DFT results

* Ta2VS6 in C2/m: r2SCAN+rVV10 elastic constant (C11) 46.5 GPa, elastic constant (C12) 12.2 GPa, elastic constant (C13) 39.5 GPa, elastic constant (C22) 141 GPa, elastic constant (C23) 10.7 GPa, elastic constant (C33) 65.8 GPa
* Y3Zn8 in Immm, No. 71: r2SCAN meta-GGA elastic constant (C11) 81.1 GPa, elastic constant (C12) 57.6 GPa, elastic constant (C13) 71.7 GPa, elastic constant (C22) 144 GPa, elastic constant (C23) 50.1 GPa, elastic constant (C33) 134 GPa
* SrCaAgGa in Amm2: r2SCAN meta-GGA elastic constant (C11) 45.3 GPa, elastic constant (C12) 31.1 GPa, elastic constant (C13) 34.2 GPa, elastic constant (C22) 35.3 GPa, elastic constant (C23) 23.9 GPa, elastic constant (C33) 38.7 GPa
* Fe4PdPt3 in Pmmm: r2SCAN meta-GGA elastic constant (C11) 301 GPa, elastic constant (C12) 164 GPa, elastic constant (C13) 164 GPa, elastic constant (C22) 270 GPa, elastic constant (C23) 184 GPa, elastic constant (C33) 269 GPa